Simulation summary

r2SCAN run on GaAs (F-43m), ordered alloy with Se on 1 of 8 As sites, neutral Ga8As7Se cell of symmetry F-43m, in tension along [111], other stresses relaxed finished: distance between the Ga-Se neighbours that the load stretches most (at 0% tensile strain) = 2.561 Å, distance between the Ga-Se neighbours that the load stretches most (at 1% tensile strain) = 2.573 Å, distance between the Ga-Se neighbours that the load stretches most (at 2.5% tensile strain) = 2.600 Å, distance between the Ga-Se neighbours that the load stretches most (at 5% tensile strain) = 2.656 Å, distance between the Ga-Se neighbours that the load stretches most (at 7.5% tensile strain) = 2.728 Å, distance between the Ga-Se neighbours that the load stretches most (at 10% tensile strain) = 2.826 Å